Computed values

Y2Ga2AlInN6 [P1] was studied in PBE, where its volumetric mass density equals 5.341 g cm⁻³, its average nearest-neighbor distance ⟨d_NN⟩ equals 2.008 Å, its a-axis length equals 5.377 Å, its lattice parameter b equals 6.004 Å, its lattice constant c equals 6.020 Å and its average bond length from Al to its 4 closest atoms equals 1.927 Å. Within PBEsol, a neutral vacancy on the Ir sublattice in TiIrSi [Pnma] (24-atom host supercell) (remark: doubtful: the average over energy may be far from the value at the Fermi level itself, and can even change the other way) is found to have a density of electronic states g(E) within roughly 0.4 eV on either side of the Fermi level of 0.682 states/eV per atom. Within MACE-MPA-0 (machine-learned potential), Bi replacing Se in CaY2Te2Se2 [P2/m] (1-in-8 replacement) is found to have an energy of substitution of 3.0 eV. Within r2SCAN, Ti substituting for Zr in HfZrN2 [P-6m2] (1 in 9) is found to have an a-axis length of 3.147 Å, a lattice constant c of 5.438 Å, an average distance from the dopant site to its 6 nearest neighbors of 2.245 Å and a volume change per atom of -1.038 %. A sheet of NiCrO4 was studied in PBEsol, where its WF equals 7.2 eV. Within PBEsol, the (11-20) face of Zn5Se2Te3 [R3m] (slab thickness = 4.2 Å) is found to have a surface energy per unit area of 0.3 J m-2. Within LDA, Ir4Pt2CoNiSi8 [Cm] is found to have a ΔE_f of -0.7 eV/atom. Within LDA, a two-dimensional structure of SnGeSb4Se8 [C2/m] (thickness of 2 layers) is found to have a conduction band minimum below the vacuum level of 5.3 eV. Within rSCAN, Cs6O2ICl [P-6m2] is found to have a CBM effective mass of 0.38 m₀. Within PBE, the (100) surface of tetragonal WO3 [P4/ncc] (13.2 Å film) (remark: doubtful: it includes the strain energy of another functional's geometry) is found to have a surface energy per unit area of 0.8 J m-2. platinum dibismuthide [I4/mmm] was studied in PBE, where its bulk elastic modulus equals 52 GPa. A two-dimensional structure of Ge2SSe [P21/m] (number of layers: 1) was studied in rVV10, where its ΔE_f equals -0.2 eV/atom.